First-principles data

Crystal	Case	Functional	Remark	Oxygen partial atomic charge (IAO scheme, ground state) [e]
amorphous Al$_{2}$O$_{3}$/amorphous In$_{3}$GaZn$_{2}$O$_{8}$ heterostructure	O atom (bonded to 3 Al at 1.82 to 1.87 Å; 2.0 Å from the defect's centre; 1.3 Å into the amorphous Al2O3 from the interface) at an O vacancy (charge +2; 0.6 Å into the amorphous In3GaZn2O8 from the interface) in a stack	HSE06	one small model of the interface; includes a wider rearrangement of the stack; atoms move off their sites	-0.90
SiO$_{2}$ with an underlying Si$_{3}$N$_{4}$ layer	added O atom (bonded to 2 Si at 1.61 to 1.62 Å with an angle of 121°; 2.9 Å into the amorphous Si3N4 from the interface) at interstitial O (charge 0; 2.9 Å into the amorphous Si3N4 from the interface) in a stack	HSE06	one small model of the interface; atoms move off their sites	-0.90
amorphous HfO2 on monolayer WSe2	O atom (bonded to 4 Hf at 2.07 to 2.44 Å; 5.1 Å from the defect's centre; 3.0 Å into the amorphous HfO2 from the interface) at an O vacancy (charge 0; 6.4 Å into the amorphous HfO2 from the interface) in a stack	HSE06 on HSE06+D3(BJ) geometries	one small model of the interface	-0.81
monoclinic HfO$_{2}$(001)/amorphous SiO$_{2}$ stack	O atom (bonded to 4 Hf at 2.08 to 2.25 Å; 2.6 Å from the defect's centre; 5.1 Å into the monoclinic HfO2 from the interface) at an O vacancy (charge -2; 5.9 Å into the monoclinic HfO2 from the interface) in a stack	HSE06	one small model of the interface	-0.74